At the PBEsol level, In₂NAs in No. 156 shows a lowest optical phonon at the zone centre (negative if imaginary) of 23.60 cm⁻¹.
According to PBEsol, ZnMg₃Ge₈ in No. 166 (remark: without LO-TO splitting) has a highest zone-center phonon frequency of 279 cm-1.
At the LDA level, Cd2Zn3S2Se3 in Imm2 (-2.25% uniaxial strain along [010]) shows an energy relative to the unstrained cell of 2.630 meV/atom and a uniaxial stress, positive in tension of -1.667 GPa.
At the r2SCAN level, Mg₃Rb₂SiAs₄ in No. 21 shows a hole mass (harmonic mean over directions) of 1.003 m_e.
According to HSE06, MoNi in P4/nmm has a computed band gap of 0.00 eV.
At the GFN1-xTB (tight binding) level, ZrS3 in P21/m (-2% uniaxial strain along [100]) (remark: doubtful: it relaxed to a cell whose proportions differ from the given one's by over 8%) shows an energy relative to the unstrained cell of 2.756 meV/atom and a uniaxial stress, positive in tension of -2.487 GPa.
According to LDA, CuW₂ in No. 69 has a density of states within about 0.2 eV of the Fermi level of 0.579 states/eV per atom and a mean Fermi velocity of 5.832 10⁵ m/s.
According to HSE06, Sc₂AsPO₆ in No. 160 has a computed band gap of 4.98 eV.
According to r2SCAN, tetragonal CdAg₂I₄ in No. 121 (ε_biax = -2.4% in the (100) plane) has a volume of 37.9 Å³/atom.
At the PBEsol level, AuAgI₂ in No. 194 (constrained to the KAuI₂ lattice) (remark: without LO-TO splitting) shows a highest zone-center phonon frequency of 190 cm-1.
At the MACE-MPA-0 (machine-learned potential) level, Mg₅SSe₄ in No. 71 shows a shear modulus (Hill average) of 43.03 GPa, a Young's modulus (Hill average) of 105.2 GPa, a Poisson's ratio (Hill average) of 0.223, a longitudinal speed of sound in a polycrystal of 5.589 km/s, a transverse speed of sound in a polycrystal of 3.339 km/s and an elastic Debye temperature of 404.0 K.
At the r²SCAN+D3(BJ) level, AlB₂ in No. 191 shows a density of states within about 0.2 eV of the Fermi level of 0.113 states/eV per atom.
At the r2SCAN level, RhPt₂Zr₂Y in No. 107 shows a formation energy of -1.03 eV/atom.
At the r2SCAN level, Au5Cu in P4/mmm shows a density of states within about 0.2 eV of the Fermi level of 0.285 states/eV per atom, a Drude plasma energy (mean over directions) of 8.759 eV, a Drude plasma energy (in the basal plane) of 8.876 eV, a Drude plasma energy (along c) of 8.521 eV, a resistivity times mean free path, ρλ (mean over directions) of 8.645 10⁻¹⁶ Ω m² and a resistivity times mean free path, ρλ (in the basal plane) of 8.367 10⁻¹⁶ Ω m².
At the PBEsol level, YRhS in F-43m shows a longitudinal speed of sound in a polycrystal of 4.841 km/s, a transverse speed of sound in a polycrystal of 2.040 km/s and an elastic Debye temperature of 258.1 K.
According to r2SCAN, AcLiPH in No. 129 has a formation energy of -1.11 eV/atom.
At the r2SCAN level, GeSi₃ in No. 67 shows a formation energy of 0.12 eV/atom.
According to HSE06, L21 Cu₂MnSb has a lowest optical phonon at the zone centre (negative if imaginary) of 93.49 cm⁻¹.
At the HSE06 level, BaSeWO₆ in No. 143 shows a computed smallest direct gap of 4.774 eV.
At the PBEsol level, Sr3Bi2 in P-3m1 shows a volume of 39.2 Å³/atom.
According to PBEsol, W₃Nb₂TaC₃ in No. 156 has a lowest optical phonon at the zone centre (negative if imaginary) of 59.60 cm⁻¹, a resistivity from phonons at 300 K (in the basal plane) of 14.69 μΩ cm, a resistivity from phonons at 300 K (along c) of 18.22 μΩ cm, an electron-phonon coupling constant λ of 0.361 and an electrons' mean free path at 300 K of 8.099 nm.
At the r2SCAN level, Y₂C electride in No. 166 shows a density of states within about 0.2 eV of the Fermi level of 0.772 states/eV per atom and a mean Fermi velocity of 2.291 10⁵ m/s.
According to PET-OMat-S (machine-learned potential), AgAu₂Cu₂ in No. 15 (ε_biax = +0.75% in the (001) plane) (remark: without LO-TO splitting) has a highest zone-center phonon frequency of 196 cm-1.
According to PET-OMat-S (machine-learned potential), BeNaAs in No. 129 has an elastic constant C44 of 28.43 GPa, a Poisson's ratio (Hill average) of 0.220, a longitudinal speed of sound in a polycrystal of 4.986 km/s, a transverse speed of sound in a polycrystal of 2.986 km/s and an elastic Debye temperature of 378.3 K.